Calculated properties

C5H12O4 [I-4] by r²SCAN+rVV10 shifted to the HSE06 gap => no(589 nm) 1.59, refractive index at 589 nm for light polarized along c 1.57
BiO₆PtSc [P4₂nm] by r²SCAN shifted to the HSE06 gap => no(589 nm) 2.65, refractive index at 589 nm for light polarized along c 3.05
Li2NdReN4 [Pmn21] by r²SCAN shifted to the HSE06 gap => refractive index na at 589 nm 2.79, b-axis refractive index at 589 nm 2.64, refractive index at 589 nm for light polarized along c 2.65
AgCuP₂Sr₂ [P6̄m2] by r²SCAN shifted to the HSE06 gap => no(589 nm) 4.16, refractive index at 589 nm for light polarized along c 3.39
Sr4AsCl5 [C2/m] by r²SCAN+rVV10 shifted to the HSE06 gap => index of refraction at 589 nm along a principal axis tilted 20° from a 1.98, index of refraction at 589 nm for light polarized 13° from the c-axis 2.00, b-axis refractive index at 589 nm 2.03
PbVO2(SeO3)F [Pbca] by r²SCAN shifted to the HSE06 gap => refractive index na at 589 nm 2.09, b-axis refractive index at 589 nm 2.26, refractive index at 589 nm for light polarized along c 2.07
ordered K₁.₅Na₀.₅MgSn [Pm] by r²SCAN shifted to the HSE06 gap => b-axis refractive index at 589 nm 3.08, index of refraction at 589 nm for light polarized 28° from the c-axis 3.49, index of refraction at 589 nm along a principal axis tilted 17° from a 2.83
Ge₂O₈PaY [I4̄m2] by r²SCAN shifted to the HSE06 gap => no(589 nm) 1.93, refractive index at 589 nm for light polarized along c 2.02
Cs4Bi2MnCl12 [R-3m] by r²SCAN+U+rVV10 shifted to the HSE06 gap => no(589 nm) 1.93, refractive index at 589 nm for light polarized along c 1.92
C11H8Br2 [P-1] by r²SCAN+rVV10 shifted to the HSE06 gap => refractive index at 589 nm for light polarized at 30° to b 1.69, index of refraction at 589 nm along a principal axis tilted 37° from a 2.08, index of refraction at 589 nm for light polarized 50° from the c-axis 2.32
AsBiCs₄K₂ [P6̄m2] by r²SCAN shifted to the HSE06 gap+SOC => no(589 nm) 1.76, refractive index at 589 nm for light polarized along c 2.06
Cl₈MnNa₂Tl [P1̄] by r²SCAN+U+rVV10 shifted to the HSE06 gap => refractive index at 589 nm for light polarized at 45° to b 1.82, index of refraction at 589 nm for light polarized 43° from the c-axis 2.05, index of refraction at 589 nm along a principal axis tilted 39° from a 2.11
Be₂Cs₂MgS₄ [C2/m] by r²SCAN shifted to the HSE06 gap => index of refraction at 589 nm almost perpendicular to the ab-plane 2.13, b-axis refractive index at 589 nm 2.14, index of refraction at 589 nm along a principal axis tilted 7° from a 2.15
AgI₃Rb₂ [Pnma] by r²SCAN+rVV10 shifted to the HSE06 gap => refractive index na at 589 nm 1.93, b-axis refractive index at 589 nm 1.95, refractive index at 589 nm for light polarized along c 1.93
BiCl₈KPb₂ [P2/m] by r²SCAN+rVV10 shifted to the HSE06 gap => index of refraction at 589 nm for light polarized 32° from the c-axis 2.00, b-axis refractive index at 589 nm 2.04, index of refraction at 589 nm along a principal axis tilted 32° from a 2.06
LiNdP4O12 [C2/c] by r²SCAN shifted to the HSE06 gap => b-axis refractive index at 589 nm 1.61, refractive index at 589 nm for light polarized almost perpendicular to the bc plane 1.61, index of refraction at 589 nm for light polarized 3° from the c-axis 1.63; vs expt.: refractive index 1.585 (at 589 nm)